| Formula | Space group | System | Theory | Remark | Result |
|---|---|---|---|---|---|
| RbCaCl₃ | Pm-3m, no. 221 | - | LDA | - | volume 28.5 Å³ per atom |
| TiBrCl | P4/nmm | (100) surface, 6.9 Å film | LDA | - | surface energy 0.41 J/m² |
| Bi₄Se₃Te₃ | P2/m, no. 10 | two-dimensional structure, 1 monolayer | PBE+D3(BJ) | - | cleavage energy 0.42 J/m² |
| B2 HfCo | Pm-3m | (110) surface, 8.8 Å film | GGA-PBEsol | not the ground state; doubtful | net magnetic moment 0.00 μB per atom |
| Re2C | P63/mmc | (10-10) surface, 7.4 Å film | PBEsol+SOC | doubtful: it includes the strain energy of another functional's geometry | surface energy 3.87 J/m² |
| Sr₃CdGe₄Si | Cm, no. 8 | - | PET-MAD-S 1.6 (machine-learned potential) | - | shear modulus (Hill average) 25.62 GPa; Young's modulus (Hill average) 64.96 GPa |
| PtSSe | P-3m1, no. 164 | two-dimensional structure, 1 monolayer | revPBE | doubtful | ionization potential 6.25 eV |
| TiCu | P-6m2, no. 187 | (11-20) slab, d_slab = 6.8 Å | GGA-PBE | - | surface energy 1.58 J/m² |
| WSiC2 | P3m1 | neutral C-on-Si antisite (site 2 of 2), 32-atom cell, from the pure elements | vdW-DF-cx | doubtful: it includes the strain energy of another functional's geometry | formation energy 3.39 eV |
| W₇Ta | P-4m2, no. 115 | - | LAK | - | density of states within about 0.4 eV of the Fermi level 0.421 states/eV per atom |
| SrH₂ | - | thin (001)-oriented layer, thickness ≈ 14 Å, F substituted for the outermost H | GGA-PBE | - | ionization potential 4.13 eV |
| HfWN2 | P3 | neutral W vacancy (6-fold site), 36-atom cell | LDA | - | density of states within about 0.4 eV of the Fermi level 0.246 states/eV per atom |
| LiSrN | P4₂/mmc, no. 131 | neutral strontium interstitial (Srᵢ), supercell of 24 atoms | GGA-PBEsol | doubtful | net spin moment of the cell 0.236 μB; largest spin moment on one atom 0.008 μB |
| Cd₂SeSO₈ | Pm, no. 6 | - | LDA | doubtful: it includes the strain energy of another functional's geometry | energy of mixing from CdSO4 and CdSeO4 in the Pmn21 structure 2.274 meV/atom |
| delafossite AgInO₂ | R-3m, no. 166 | (11-20) slab, d_slab = 8.2 Å | vdW-DF-cx | - | electron affinity 4.57 eV |
| Li₂MnO₂F | Cc, no. 9 | (010) slab, d_slab = 13.1 Å | GGA-PBEsol | - | ionization potential 4.03 eV |